Simulation summary

- phenacite-type Ge<sub>3</sub>N<sub>4</sub>, +1% [0001] uniaxial strain: DFT (PBE) mean transverse normal strain -0.196 %
- L12 Ag<sub>3</sub>In: SevenNet-0 (machine-learned potential) (remark: without LO-TO splitting) maximum zone-center phonon frequency (no LO-TO splitting) 128 cm^-1
- Ga<sub>4</sub>TeSe<sub>2</sub>S (P3m1, trigonal): PBE+D3(BJ) lattice constant a 3.810 Å, lattice parameter c 15.97 Å, density ρ 4.934 g cm⁻³, ⟨d<sub>NN</sub>⟩ 2.466 Å
- AlB<sub>5</sub>P<sub>6</sub> (Amm2, orthorhombic), P = 4 GPa: GFN1-xTB (tight binding) average volume per atom 15.4 A^3/atom
- AgPbLaTeO<sub>6</sub> (F-43m, cubic): DFT (PBEsol) formation enthalpy -1.44 eV per atom
- 4H-SiC (P63mc), +2.4% biaxial strain in the (0001) plane: RPBE calculated smallest direct gap 3.294 eV [measured: unstrained SiC (cubic, F-43m): smallest direct gap = 6.0 eV (300 K)]
- CoNiO2 (R-3m), -1.2% biaxial strain in the (0001) plane: SevenNet-l3i5 (machine-learned potential) (remark: doubtful: it relaxed to a cell whose proportions differ from the given one's by over 8%) total energy per atom referenced to zero strain 2.388 meV atom⁻¹, avg. in-plane stress (+ = tension) -3.231 GPa
- Zn<sub>2</sub>GaSc<sub>3</sub>O<sub>8</sub> (Cm, monoclinic): DFT-LDA calculated smallest direct gap 2.748 eV
- Ni2Al2Si (P63/mmc): DFT (PBE) net spin moment 0.00 μB/atom
- Cs<sub>4</sub>Si<sub>3</sub>S<sub>3</sub> (Fmm2, orthorhombic): DFT (PBEsol) formation enthalpy -0.55 eV per atom
- MoTaS2Se2 (P3m1): PBE+D3(BJ) average volume per atom 19.3 A^3/atom
- TiMo<sub>2</sub>SnS<sub>8</sub> (C2/m, monoclinic): DFT (PBE) average DOS within approximately ±0.4 eV of the Fermi level 0.495 states/eV per atom